Calculated properties

AgAuSn8 (No. 21) | BEEF-vdW | power reflection coefficient at 589 nm 76.48 % | index of refraction at 589 nm 2.354 | imaginary refractive index (589 nm) 5.365 | index of refraction at 193 nm 0.483 | imaginary refractive index (193 nm) 1.850